Compound; Space group; Case; Method; Result
Cd2HgZn3S6; P3m1, #156; indium atom occupying a zinc lattice site (site 1 of 3), substitution level 1/12; HSE06; "computed largest Eg near the Fermi energy 1.379 eV; computed E_LUMO − E_HOMO 0.000 eV"
ScPt3Ga3 (0001); R-3, #148; 11.7 Å slab; HISS; computed band gap Eg 0.00 eV
Li6CoO4; P42/nmc, #137; manganese atom occupying a lithium lattice site (site 2 of 2), 4.17% Mn substitution; PBEsol+SOC; "total magnetization of the cell 15.99 μ_B; maximum spin magnetic moment on a single atom 3.828 μ_B; maximum on-site orbital magnetic moment (absolute value) 0.188 μ_B"
ZrIrCo; Imma; -; r2SCAN; "a-axis length 4.912 angstrom; unit cell dimension b 5.231 angstrom; c lattice constant 7.052 angstrom; density 12.55 g/cc; ⟨dNN⟩ 2.617 angstrom; mean Co–neighbor distance (6 nearest neighbors) 2.496 angstrom"